Calculated properties

Calculations on Hg substituting for Ga in In2GaAlAs4 (R3m) (on 1 of 4 sublattice sites) with PBEsol (remark: doubtful: it includes the strain energy of another functional's geometry) yield a substitutional energy of 1.21 eV. Calculations on Ge2BiSb3Te5Se3 (Cm) with PBEsol yield an average distance from Te to its 2 nearest neighbors of 2.902 Å and an average distance from Se to its 2 nearest neighbors of 2.732 Å. Calculations on the (010) surface of In2GaSb3 (Imm2) (20.3 Å film) with HSE06 yield a conduction band minimum below the vacuum level of 3.97 eV. Calculations on HfWTe8(110) (P422) (film 18.7 angstroms in thickness) with PBE yield an electron work function of 3.97 eV. With r2SCAN, we obtain for a neutral lattice vacancy in W (simulation box of 32 atoms) a mean radial displacement of the defect's first coordination shell (positive outward) of -0.025 Å and a largest displacement magnitude among host-lattice atoms of 0.027 Å. Calculations on the (10-10) face of merenskyite (PdTe2) (film 10.6 angstroms in thickness) with PBE yield an electron work function of 4.83 eV. With SCAN, we obtain for a neutral vacant Si site in 2H-SiC (P6_3mc) (simulation box of 36 atoms) a total spin moment ms of the cell of 1.999 μ_B and a max. atomic spin moment ms of 0.365 μ_B. Calculations on a thin (010)-oriented layer of InSn (film thickness ~10 Å, {110}-oriented with respect to the parent cubic axes, Tl in place of the outermost In) with PBE+D3 yield a calculated E_gap of 0.00 eV. With r2SCAN, we obtain for Na substituting for K in KLaTi2O6 (P4/mmm) (1 in 4) a unit-cell edge length a of 3.895 Å, a lattice parameter c of 7.839 Å, an average distance from the dopant site to its 12 nearest neighbors of 2.812 Å and a lattice volume change on a per-atom basis of -0.561 %. Calculations on TaWS4 (Cm) with MS2 yield an electronic DOS in a window of about ±0.2 eV centered on the Fermi energy of 0.392 states/eV per atom. Calculations on Sb substituting for Te in Hg3Te2Br2 (I213) (1 in 8) with HSE06@PBE yield a calculated HOMO-LUMO gap of 0.728 eV and a max. atomic spin moment ms of 0.186 μ_B. Calculations on cinnabar-type HgTe(10-10) (film 14.3 angstroms in thickness) with PBEsol yield a conduction band minimum below the vacuum level of 4.62 eV. When HgTe (F-43m) is measured, the electron affinity is 5.5 eV. Calculations on the (110) surface of zinc-blende CdTe (F-43m) (6.9 Å film) with HSE06@PBE yield a calculated direct gap Eg,dir of 2.216 eV. In experiments on bulk CdTe (zinc blende, F-43m), the band gap is 1.5 eV. With SevenNet-l3i5+D3(BJ) (machine-learned potential), we obtain for a two-dimensional (2D) nanosheet of Zr2N2ClBr (R3m) (1-layer-thick film) a cleaving energy of 0.29 J/m². Calculations on La2Ni2In(100) (P4/mbm) (film 3.8 angstroms in thickness) with PBE (remark: doubtful: it includes the strain energy of another functional's geometry) yield a surface energy σ of 0.96 J/m². Calculations on In2AlAsSb2 (P3m1) with PET-MAD-S 1.6+D3(BJ) (machine-learned potential) yield a volume per atom of 30.4 Å³/atom.